* α-Al2O3 in R-3c, N on O's site next to interstitial H, charge +1, spin 1/2, about C1 symmetry, nucleus: Al with 5 O at 1.83 to 1.94 Å, 1 N at 1.93 Å and 1 H at 2.06 Å, 1.93 Å from the atom with the most spin: DFT-HSE06 (remark: the isotropic part lacks core polarization) smallest-magnitude principal value of the ²⁷Al hyperfine tensor -14.4 MHz, principal ²⁷Al hyperfine coupling of second-largest magnitude -19.8 MHz, largest-magnitude principal component of A(²⁷Al) -20.1 MHz